Simulation summary

Formula	Space group	Case	Theory	Average volume per atom [Å³/atom]
In3Al3Se2Te4	Cm	-0.5% biaxial strain in the (001) plane	r2SCAN+D3(BJ)	31.8
orthorhombic Y2TaN3O	Immm	under 15 GPa pressure	PBEsol	12.5